transition-state theory on r2SCAN+rVV10 predicts that the reaction HfCl4 → HfCl4* (between the inhibitors) at a full inhibitor layer of (dimethylamino)dimethyl(octyl)silane (bound by SiMe2(nOct)(NMe2) → SiC12H28N* + ½ H2; 1.9 per nm²), less one molecule per cell, on bare Ru(0001) (1.57 nm² cell, gas at 10 Pa) (remark: not checked against measurements; from a constrained structure, not a true saddle; the inhibitors move aside, over an unknown barrier; the reference layer relaxed to a lower form; the top may be a constrained point on the way into the layer; with estimated vibrations) has a log10 of the reverse rate constant in s⁻¹ (250 °C) of -9.8 and a log10 of the reaction probability per collision (250 °C) of 0.0.

r2SCAN+rVV10 gives the reaction Mo(CO)6 → Mo(CO)5* + CO* at a full inhibitor layer of ethanethiol (bound by EtSH → C2H5S* + ½ H2; 5.0 per nm²) on clean TiN (100) facet (simulation cell cross-section 1.78 nm²) (remark: not checked against measurements) a transition-state energy (relative to the separated reactants) of 1.79 eV, a shift of the transition-state energy by the inhibitor (inhibited less uninhibited surface, each at its best site) of 2.87 eV and a reaction energy (from the separated reactants to the adsorbed products) of 0.53 eV.